According to GGA-PBEsol, Y substituting for Zr (site 2 of 3) in Zr3TiSb2As2 in P3m1 (1 in 12) has a density of states N(E) averaged over approximately EF ± 0.4 eV of 0.400 states/eV per atom.

At the r²SCAN level, As substituting for Cu in Cu2HgSiS4 in Pmn21 (1 in 8) (remark: doubtful: the cells may differ in a second way, such as a distortion that only some of them made, so their differences needn't come from the stated change) shows an average nearest-neighbor distance at the 4-coordinate dopant site of 2.534 Å.

At the r²SCAN level, a neutral N interstitial in VNi2Ga in P63/mmc (32-atom cell) shows a density of states N(E) averaged over approximately EF ± 0.4 eV of 0.673 states/eV per atom.

According to WC, Heusler SnPd2Y has a density of states N(E) averaged over approximately EF ± 0.2 eV of 0.507 states/eV per atom and a Fermi velocity averaged over the Fermi surface of 5.124 10⁵ m/s.